Al2 P1 Sb1 (R3m, #160) was studied in GGA-PBE, where its lowest optical phonon at the zone centre (negative if imaginary) equals 74.36 cm⁻¹.
CsInTi2O6 (P4/mmm) was studied in GGA-PBE, where its calculated smallest direct gap equals 1.263 eV.